{"formula": "RuAsTe", "sg": "P21/c", "case": "interstitial H", "xc": "HSE06", "remark": "further charges may be stable", "(-/+) charge transition level above the VBM [eV]": 1.60, "(-/+) charge transition level below the CBM [eV]": 0.04}
{"formula": "Y4GeTe4", "sg": "C2/m", "case": "nitrogen dopant on a germanium site", "xc": "r²SCAN+rVV10 with HSE06 band edges", "(0/+) charge transition level above the VBM [eV]": 0.17, "(0/+) charge transition level below the CBM [eV]": 0.01}